Calculated properties

formula  symmetry  case  theory  remark  result
D019 WIr3  P63/mmc  Cr substituting for W, 1 in 6  GGA-PBEsol  -  near-Fermi-level density of states (DOS, window half-width ≈ 0.4 eV) 0.614 states/eV per atom; spin polarization near E_F 13.58 %; total spin moment per cell 1.161 μB; largest local spin magnetic moment μ_spin 1.254 μB
ZrAu₂Ga (110) surface  Fm-3m  slab thickness = 7.0 Å  GGA-PBEsol  -  surface energy 1.32 J m-2
ScAgGa  P-6m2  -  r2SCAN+SOC  -  near-Fermi-level density of states (DOS, window half-width ≈ 0.4 eV) 0.600 states/eV per atom
MnPd₄  I4/m  -  HSE  not the ground state  calculated energy band gap 0.00 eV
AgGaP₂Se₄S₂  C2  -  rev-vdW-DF2  -  volume per atom 22.8 Å³/atom
MgPd₃P  -  thin film exposing the (010) face, thickness t ≈ 8 Å (ordered-cell indices), Zn substitution at the outermost Mg sites  HISS+SOC  -  calculated energy band gap 0.00 eV
CaMnCl₄  -  gallium atom occupying a manganese lattice site in a sheet, 1-in-6 replacement  GGA-PBEsol  -  total spin moment per cell 24 μB; largest local spin magnetic moment μ_spin 4.459 μB
TiMoSi  Pnma  neutral molybdenum on the titanium site, 24-atom supercell, elemental reference states  HSE  doubtful: it includes the strain energy of another functional's geometry  energy of formation 1.54 eV